First-principles data

1. RbCdIrI2Br2Cl2 (P1, triclinic): BEEF-vdW energy of mixing from RbCdIrBr4Cl2 and RbCdIrI4Cl2 in the C2 structure -5.000 meV/atom